Calculated properties

r2SCAN gives Cu2Ba3O5 in Pmmn a maximum magnetic moment on an individual atom of 0.47 μB, a μ_0M_s of 0.00 T and an energy by which FM order is favored over the best competing order of -64 meV per magnetic atom.